Simulation summary

1. lanthanum silver nitride (La₃Ag₂N) (space group No. 65): r²SCAN N 2p orbital occupancy per atom 3.9, DOS-weighted average of E − EF over occupied N 2p states -3.00 eV
2. (NH4)2CrCl6 (space group Fm-3m): r2SCAN+U+rVV10 average volume per atom 13.3 Å³ per atom
3. Mg-Zr-Ir compound MgZrIr₂ (space group No. 225): r²SCAN Zr 4d orbital occupancy per atom 3.1, DOS-weighted average of E − EF over occupied Zr 4d states -3.55 eV, Ir 5d orbital occupancy per atom 8.2, DOS-weighted average of E − EF over occupied Ir 5d states -3.23 eV
4. Y-Mg-Au-Sn compound Y₃Mg₂Au₃Sn (space group No. 38): r²SCAN average Bader volume of Y 16.7 Å^3, average Bader volume of Mg 7.2 Å^3, average Bader volume of Au 37.1 Å^3, average Bader volume of Sn 28.5 Å^3